| Formula | Case | Theory | Remark | Segregation energy from the same defect in bulk CuAl2 (negative if bound) [eV] |
|---|---|---|---|---|
| diffusion of the pair of substitutional W and a vacancy on Al sites along the (112)[1-10] symmetric tilt grain boundary in θ-CuAl2 | - | r²SCAN | not checked against measurements; the defect's lowest form includes an antisite, and might come apart | -1.25 |
| diffusion of the interstitial C along the coincidence interface of Al-terminated θ-CuAl2(001) with two sheets of graphene | 3 surface cells on 20 of graphene, rotated 15°, with graphene strained by 3.5% and -0.4% | r²SCAN+rVV10 | the same calculation in r2SCAN missed its lab check; an idealized interface | 0.07 |